First-principles data

r2SCAN predicts that Bi1 Ga1 S4 [Cmmm] has an enthalpy of formation of -0.06 eV per atom.

PET-OMat-S (machine-learned potential) predicts that B2 In3 P5 [P4/mmm] has an enthalpy of formation of 0.52 eV per atom.